* ordered Hf<sub>0.5</sub>Zr<sub>0.5</sub>O<sub>2</sub> (Pc), Ti<sub>Hf</sub>–N<sub>O</sub> complex, polar orthorhombic phase, Hf and Zr in alternate (001) planes, charge +3, on the O site with 2 Hf at 2.04 to 2.13 Å and 1 Zr at 2.17 Å, atom: Ti with 6 O at 1.91 to 2.23 Å and 1 N at 1.98 Å, part of the defect: HSE06 ΔSCF on r2SCAN geometries (remark: such values missed their lab check, which had only other elements) Ti 2p core-level shift with respect to Ti_Hf in the 0 charge state -0.22 eV